First-principles data

antipolar orthorhombic (Pbca) ZrO2 with Ca on 3.12% of the cation sites and compensating vacancies on 1.56% of the O sites, clamped to the polar phase's (001) plane at -1% biaxial strain, in its own lowest orientation, one quasi-random Zr31CaO63 cell
functional: HSE06 on r2SCAN+rVV10 geometries
remark: not checked against measurements
calculated band gap (counting any defect levels): 5.20 eV

an α-In2Se3-type monolayer of Ga2S3, at +1% biaxial strain, relaxed from a polar start, fourfold metal below and sixfold above
functional: HSE06 on r2SCAN+rVV10 geometries
remark: not checked against measurements
calculated band gap: 2.68 eV

nonpolar orthorhombic Pbcn polymorph of HfO2, epitaxially strained to the (001) plane of the polar phase at -3% biaxial strain, in its own lowest-energy orientation
functional: DFT-r2SCAN
remark: not checked against measurements
calculated band gap: 5.42 eV

superlattice of alternating (110) layers of perovskite SrTiO3 and CaZrO3, 1 and 1 cation planes in turn, stress-free, space group Ccc2
functional: DD-PBE0 on r2SCAN+rVV10 geometries
remark: not checked against measurements
calculated band gap: 4.91 eV

t-phase HfO2 (P42/nmc) with 12.5% Al (cation-site basis) and 3.12% compensating O vacancies (O-site basis), epitaxially strained to the (001) plane of the polar phase at +2% biaxial strain, in its own lowest-energy orientation, single Hf28Al4O62 SQS
functional: HSE06 on r2SCAN+rVV10 geometries
remark: not checked against measurements; the tetragonal cell is distorted, and is tetragonal only on average
calculated band gap (counting any defect levels): 5.83 eV

perovskite-phase SrTiO3, (111)-oriented film under +0.5% biaxial strain, space group Cc
functional: DFT-PBEsol
remark: not checked against measurements; its symmetry isn't settled
calculated band gap: 2.08 eV

polar orthorhombic HfO2 (Pca21) with clustered Ce dopants on 12.5% of the cation sites, Hf28Ce4O64 cell at its equilibrium lattice parameters
functional: DFT-HSE06
remark: not checked against measurements
calculated band gap (counting any defect levels): 4.00 eV

polar Pca2₁ phase of Hf0.5Zr0.5O2 with 6.25 cat.% Gd and compensating vacancies on 1.56% of O sites, (111) thin film under 0% biaxial strain, one quasirandom Hf15Zr15Gd2O63 supercell
functional: r2SCAN+rVV10
remark: not checked against measurements; 4f levels left out
calculated band gap (counting any defect levels): 3.77 eV